Crystal, Symmetry, Case, Functional, Electron affinity (EA) [eV]
SrInTaO5(1 0 -2) surface, C2/c, "outermost layer O, subsurface O and SrInTaO, from the bulk band edges", HSE06, 2.22